Calculated properties

CuC2NH5I in C2/c | HSE06+D3 | calculated bandgap energy: 3.81 eV
Tl5Pd2Na5(312) in C2/m | DFT-r2SCAN | surface formation energy: 0.23 J/m^2